{"formula": "SiH(NCO)⁻ + H dissociation channel of electron attachment to an isolated SiH2(NCO) molecule", "xc": "CCSD(T)//ωB97X-D3(BJ)", "remark": "not checked against measurements", "thermochemical threshold energy at 0 K [eV]": 1.29}
{"formula": "dipolar dissociation (DD) channel e⁻ + InCl(AsH3) → Cl⁻ + [In(AsH3)]⁺ + e⁻ (gas phase)", "xc": "PBE0-D3(BJ)//ωB97X-D3(BJ)", "remark": "not checked against measurements", "thermochemical threshold energy at 0 K [eV]": 6.18}
{"formula": "dipolar dissociation (DD) channel e⁻ + WF5Cl → Cl⁻ + [WF5]⁺ + e⁻ (gas phase)", "xc": "B2GP-PLYP-D3(BJ)//ωB97X-D3(BJ)", "remark": "not checked against measurements", "thermochemical threshold energy at 0 K [eV]": 8.81}
{"formula": "gas-phase dissociative electron attachment e⁻ + Nb(OEt)4 → Nb(OEt)3 + OEt⁻", "xc": "ωB97M-V//ωB97X-D3(BJ)", "remark": "not checked against measurements", "thermochemical threshold energy at 0 K [eV]": 2.19}
{"formula": "the gas-phase ion-pair formation e⁻ + Zr(OMe)4(NH3) → Zr(OMe)4⁻ + NH3⁺ + e⁻", "xc": "B2GP-PLYP-D3(BJ)//ωB97X-D3(BJ)", "remark": "not checked against measurements", "thermochemical threshold energy at 0 K [eV]": 11.21}
{"formula": "gas-phase ion-pair formation e⁻ + tmeda → CH2NMe2⁺ + CH2NMe2⁻ + e⁻", "case": "parent molecule: tetramethylethylenediamine", "xc": "B2GP-PLYP-D3(BJ)//ωB97X-D3(BJ)", "remark": "not checked against measurements", "thermochemical threshold energy at 0 K [eV]": 8.73}
{"formula": "gas-phase ion-pair formation e⁻ + VO(OMe) → V(OMe)⁺ + O⁻ + e⁻", "xc": "CCSD(T)//ωB97X-D3(BJ)", "remark": "not checked against measurements; some of this molecule's thresholds have a large triples correction", "thermochemical threshold energy at 0 K [eV]": 11.68}
{"formula": "gas-phase dissociative electron attachment e⁻ + MgCl(NHMe) → MgCl + NHMe⁻", "xc": "PBE0-D3(BJ)//ωB97X-D3(BJ)", "remark": "not checked against measurements", "thermochemical threshold energy at 0 K [eV]": 2.63}
{"formula": "gas-phase electron-impact dissociative ionization NbFCl + e⁻ → F⁺ + NbCl + 2e⁻", "xc": "ωB97M-V//ωB97X-D3(BJ)", "remark": "not checked against measurements", "thermochemical threshold energy at 0 K [eV]": 23.87}
{"formula": "e + MgBr → Mg+ + Br- + e (ion-pair production, gas phase)", "xc": "PBE0-D3(BJ)//ωB97X-D3(BJ)", "remark": "not checked against measurements", "thermochemical threshold energy at 0 K [eV]": 7.04}
{"formula": "the gas-phase dissociative electron attachment e⁻ + Rh(NO) → Rh + NO⁻", "xc": "CCSD(T)//ωB97X-D3(BJ)", "remark": "not checked against measurements; some of this molecule's thresholds have a large triples correction; a ground state's spin is unsure; an atom's spin-orbit lowering may be too small", "thermochemical threshold energy at 0 K [eV]": 2.78}
{"formula": "gas-phase DEA reaction SiF(OH)3 + e⁻ → Si(OH)3 + F⁻", "xc": "ωB97M-V//ωB97X-D3(BJ)", "remark": "not checked against measurements", "thermochemical threshold energy at 0 K [eV]": 3.73}
{"formula": "gas-phase dissociative electron attachment e⁻ + AlMe2(Me-amd) → AlMe(Me-amd) + CH3⁻", "case": "Me-amd: N,N'-dimethylacetamidinato", "xc": "ωB97M-V//ωB97X-D3(BJ)", "remark": "not checked against measurements", "thermochemical threshold energy at 0 K [eV]": 3.73}
{"formula": "the gas-phase dissociative ionization e⁻ + Si(tBu)F3 → SiF3⁺ + tBu + 2 e⁻", "xc": "PBE0-D3(BJ)//ωB97X-D3(BJ)", "remark": "not checked against measurements", "thermochemical threshold energy at 0 K [eV]": 12.93}
{"formula": "the gas-phase ion-pair formation e⁻ + MoCp2Me2 → MoCpMe2⁺ + Cp⁻ + e⁻", "xc": "r²SCAN-D4//ωB97X-D3(BJ)", "remark": "not checked against measurements; a ground state's spin is unsure", "thermochemical threshold energy at 0 K [eV]": 7.79}
{"formula": "gas-phase DEA reaction SiF3Br + e⁻ → SiF3 + Br⁻", "xc": "r²SCAN-D4//ωB97X-D3(BJ)", "remark": "not checked against measurements", "thermochemical threshold energy at 0 K [eV]": 0.85}
{"formula": "gas-phase dissociative ionization e⁻ + Zn(nBu) → Zn + nBu⁺ (rearranged) + 2 e⁻", "xc": "PBE0-D3(BJ)//ωB97X-D3(BJ)", "remark": "not checked against measurements", "thermochemical threshold energy at 0 K [eV]": 7.53}
{"formula": "the gas-phase ion-pair formation e⁻ + AsH(SiH3) → AsH⁻ + SiH3⁺ + e⁻", "xc": "B2GP-PLYP-D3(BJ)//ωB97X-D3(BJ)", "remark": "not checked against measurements", "thermochemical threshold energy at 0 K [eV]": 9.61}
{"formula": "gas-phase dissociative ionization e⁻ + ScH(OMe)2 → ScH(OMe)⁺ + OCH3 + 2 e⁻", "xc": "ωB97M-V//ωB97X-D3(BJ)", "remark": "not checked against measurements", "thermochemical threshold energy at 0 K [eV]": 11.06}
{"formula": "gas-phase dissociative ionization e⁻ + GeMeI → GeMe⁺ + I + 2 e⁻", "xc": "B2GP-PLYP-D3(BJ)//ωB97X-D3(BJ)", "remark": "not checked against measurements", "thermochemical threshold energy at 0 K [eV]": 9.88}
{"formula": "gas-phase dissociative electron attachment e⁻ + AlMe3(PH3) → AlMe2(PH3)⁻ + CH3", "xc": "B2GP-PLYP-D3(BJ)//ωB97X-D3(BJ)", "remark": "not checked against measurements", "thermochemical threshold energy at 0 K [eV]": 2.96}
{"formula": "gas-phase dissociative electron attachment e⁻ + Hf(CH2tBu)Cl3 → HfCl3⁻ + CH2tBu", "xc": "PBE0-D3(BJ)//ωB97X-D3(BJ)", "remark": "not checked against measurements", "thermochemical threshold energy at 0 K [eV]": 2.00}
{"formula": "the gas-phase dissociative ionization e⁻ + Ni(OH)(Me-amd) → Ni(Me-amd) + OH⁺ + 2 e⁻", "case": "Me-amd: N,N'-dimethylacetamidinato", "xc": "B2GP-PLYP-D3(BJ)//ωB97X-D3(BJ)", "remark": "not checked against measurements", "thermochemical threshold energy at 0 K [eV]": 16.36}
{"formula": "the gas-phase dissociative ionization e⁻ + W(O)H → WH⁺ + O + 2 e⁻", "xc": "B2GP-PLYP-D3(BJ)//ωB97X-D3(BJ)", "remark": "not checked against measurements", "thermochemical threshold energy at 0 K [eV]": 15.27}
{"formula": "gas-phase dissociative electron attachment e⁻ + In(allyl)Me2 → In(allyl)Me⁻ + CH3", "xc": "CCSD(T)//ωB97X-D3(BJ)", "remark": "not checked against measurements; a structure keeps a stray imaginary mode", "thermochemical threshold energy at 0 K [eV]": 1.01}
{"formula": "SH⁻ formation from gaseous In(SH)2 by electron-induced ion-pair dissociation, leaving In(SH)⁺", "xc": "CCSD(T)//ωB97X-D3(BJ)", "remark": "not checked against measurements", "thermochemical threshold energy at 0 K [eV]": 7.65}
{"formula": "the gas-phase dissociative ionization e⁻ + BMe2(SiCl3) → BMe2⁺ + SiCl3 + 2 e⁻", "xc": "B2GP-PLYP-D3(BJ)//ωB97X-D3(BJ)", "remark": "not checked against measurements", "thermochemical threshold energy at 0 K [eV]": 9.78}
{"formula": "gas-phase dissociative ionization e⁻ + RhCp(C2H4)(CO) → RhCp(C2H4)⁺ + CO + 2 e⁻", "xc": "PBE0-D3(BJ)//ωB97X-D3(BJ)", "remark": "not checked against measurements", "thermochemical threshold energy at 0 K [eV]": 8.81}
{"formula": "gas-phase dissociative electron attachment e⁻ + InMe2(NH3) → InMe(NH3) + CH3⁻", "xc": "PBE0-D3(BJ)//ωB97X-D3(BJ)", "remark": "not checked against measurements", "thermochemical threshold energy at 0 K [eV]": 1.34}
{"formula": "gas-phase dissociative ionization e⁻ + GaH2Ph → GaH2 + Ph⁺ + 2 e⁻", "xc": "B2GP-PLYP-D3(BJ)//ωB97X-D3(BJ)", "remark": "not checked against measurements", "thermochemical threshold energy at 0 K [eV]": 11.97}
{"formula": "the gas-phase ion-pair formation e⁻ + GeOBr2 → GeBr2⁺ + O⁻ + e⁻", "xc": "CCSD(T)//ωB97X-D3(BJ)", "remark": "not checked against measurements", "thermochemical threshold energy at 0 K [eV]": 11.78}
{"formula": "dissociative electron ionisation of an isolated In(NCO)3 molecule into In(NCO)2⁺, neutral NCO and 2 outgoing electrons", "xc": "ωB97M-V//ωB97X-D3(BJ)", "remark": "not checked against measurements", "thermochemical threshold energy at 0 K [eV]": 11.62}